According to DFT-PBEsol, SrZn2Al5 [Immm, no. 71] has a density of states N(E) averaged over approximately E_F ± 0.2 eV of 0.283 states/eV per atom.
According to DFT-PBEsol, Zn4Ga [C2/m] has a density of states N(E) averaged over approximately E_F ± 0.4 eV of 0.280 states/eV per atom.
According to DFT-r2SCAN, neutral V_{Ti} in YTi2Rh2 [I4/mmm, no. 139] (calculated in a cell of 25 atoms) has a density of states N(E) averaged over approximately E_F ± 0.4 eV of 0.888 states/eV per atom.
According to optB88-vdW, Ca_{Ir} in IrGe4 [P3121, no. 152] (1 of 6 replaced) (remark: doubtful: it includes the strain energy of another functional's geometry) has an energy of substitution of 1.38 eV.
According to DFT-PBEsol, O_{P} (site 2 of 2) in Al2NP [P3m1, no. 156] (1 of 8 replaced) has an energy of substitution of -3.68 eV.
At the DFT-HSE06 level, a neutral Se vacancy (site 1 of 5) in a sheet of NbMo2SSe5 (27-atom cell) (remark: doubtful) shows a vacuum work function of 5.59 eV.
According to DFT-PBEsol, Ra2TeF2 [I4/mmm, no. 139] has a calculated largest gap near E_F of 2.475 eV and a calculated energy gap between occupied and unoccupied states of 2.475 eV.
At the DFT-PBEsol level, K2ThAu2Te4 [C2/m, no. 12] shows a volume of 32.5 A^3/atom.
At the rVV10 level, Cu2CrS4 [P-42m, no. 111] shows a C33 of 36.58 GPa, a C44 of 6.57 GPa and a Poisson's ratio from the Hill-averaged bulk and shear moduli of 0.287.
At the DFT-PBEsol level, neutral Zr_{i} in Zr5In3 [P63/mcm, no. 193] (supercell of 32 atoms, under zirconium-rich conditions) shows a formation energy E_f of 0.93 eV.
According to DFT (LDA), a (10-10)-oriented ScV2B6 surface [P6/mmm, no. 191] (d_slab = 18.1 Å) (remark: doubtful: it includes the strain energy of another functional's geometry) has a surface energy σ of 4.52 J m-2.
According to DFT-r2SCAN, Ir_{Pt} (next to 6 Fe, 6 Mn, 1 Pd and 1 Pt) in Mn3Fe6Pt2Pd [Pmm2, no. 25] (1 of 4 replaced) has an a-axis length of 4.169 angstrom, a cell length b of 4.201 angstrom, a lattice parameter c of 9.285 angstrom, a ⟨d⟩ from the doped site to its 14 NNs of 2.786 angstrom and a change in cell volume per atom of -0.631 %.
According to MS-B86bl, CaScTaIr2 [I-4m2, no. 119] has a density of states N(E) averaged over approximately E_F ± 0.2 eV of 0.692 states/eV per atom.
According to HSE12s, a (001)-oriented slab of CeTeCl (roughly 8 Å in thickness, outermost Te sites occupied by O) has a maximum spin magnetic moment on a single atom of 0.994 Bohr magnetons.
According to r²SCAN+SOC, Cd_{Zn} in Pt2PdZn4 [I4/mmm, no. 139] (1 of 16 replaced) has a density of states N(E) averaged over approximately E_F ± 0.4 eV of 0.272 states/eV per atom.
According to DFT-PBEsol, ordered NaBr0.75Cl0.25 [Pm-3m, no. 221] has a volume of 25.2 A^3/atom.
According to DFT (LDA), the (11-20) surface of PbCd2STe2 [P3m1] (11.7 Å film) has an EA of 3.89 eV.
According to DFT-HSE06, a neutral O interstitial in Y2C electride [R-3m] (36-atom cell) has a density of states N(E) averaged over approximately E_F ± 0.4 eV of 0.481 states/eV per atom.
At the r²SCAN+D3(BJ) level, a (100)-oriented SrAg2GaS4 surface [I-42m, no. 121] (d_slab = 16.8 Å) shows a vacuum work function of 6.20 eV.
According to DFT-HSE06, a (100)-oriented Sr2ZnNAs surface [P21/m, no. 11] (d_slab = 19.5 Å) has an EA of 1.39 eV.
At the DFT-HSE06 level, Y3GaO [Cmcm, no. 63] shows a formation energy of -1.53 eV per atom.
At the PET-MAD-S 1.6 (machine-learned potential) level, In_{Cd} in CdHg2SeTe2 [C2, no. 5] (1 of 4 replaced) shows an energy of substitution of 0.27 eV.
At the MS2 level, a (10-10)-oriented CsBr surface [P63/mmc, no. 194] (d_slab = 12.9 Å) shows an IP of 4.93 eV. In experiments on CsBr (Pm-3m), the ionisation energy is 7.29 eV (photoelectric threshold).
At the DFT-HSE06 level, a (100)-oriented KEuPdO3 surface [C2/m, no. 12] (d_slab = 18.9 Å) shows a calculated E_gap of 1.76 eV.
According to DFT-HSE06, a (100)-oriented LaPtRhGe2 surface [P4/nmm, no. 129] (d_slab = 8.5 Å) has a density of states N(E) averaged over approximately E_F ± 0.2 eV of 0.494 states/eV per atom.
At the DFT-PBEsol level, a (110)-oriented Y2CoAl surface [P4/mmm, no. 123] (d_slab = 7.2 Å) shows a density of states N(E) averaged over approximately E_F ± 0.2 eV of 0.957 states/eV per atom, a DOS spin polarization near E_F of -4.18 % and a maximum spin magnetic moment on a single atom of 0.836 Bohr magnetons.
According to rVV10, a two-dimensional structure of Ge3S2I2 [C2/m, no. 12] (layer number N = 1) has an EA of 4.23 eV.
According to BEEF-vdW, the (11-20) surface of HfZrBiSb [P-3m1] (10.3 Å film) has a density of states N(E) averaged over approximately E_F ± 0.2 eV of 0.692 states/eV per atom.
According to DFT-PBEsol, Mo3MnGa2C2 [P3m1, no. 156] has a lowest zone-center optical phonon frequency (negative if imaginary) of 83.29 cm-1.
According to SOGGA, TiAl3Cu12 [Fmm2, no. 42] has a density of states N(E) averaged over approximately E_F ± 0.4 eV of 0.317 states/eV per atom.
At the DFT-HSE06 level, Zn_{Pt} in Mg4PtSi2 [R-3m, no. 166] (1 of 4 replaced) shows a density of states N(E) averaged over approximately E_F ± 0.4 eV of 0.264 states/eV per atom.
According to DFT-r2SCAN, In_{Ti} in ramsdellite TiO2 (1 of 8 replaced) has an a-axis length of 9.567 angstrom, a cell length b of 3.007 angstrom, a lattice parameter c of 4.942 angstrom, a ⟨d⟩ from the doped site to its 6 NNs of 2.129 angstrom and a change in cell volume per atom of 4.538 %.